Computed values

Task: estimate the SCAN result for InPO2 [R-3m].
Answer: density of electronic states g(E) within roughly 0.2 eV on either side of the Fermi level 0.163 states/eV per atom and mean magnitude of the group velocity on the Fermi surface 9.712 10⁵ m/s

Task: estimate the DFT-PBEsol result for LaScSe2 [R-3m].
Answer: resistivity ρ at 300 K 24.2 micro-ohm cm

Q: What does DFT-HSE06 give for CsKCd2SPo2 [Cm] (+2.4% biaxial strain in the (001) plane) (remark: without LO-TO splitting)?
A: The highest Γ-point phonon frequency is 293 cm^-1.

Q: What does mBEEF give for Au5Ag [P-6m2]?
A: The calculated VBM–CBM gap is 0.00 eV.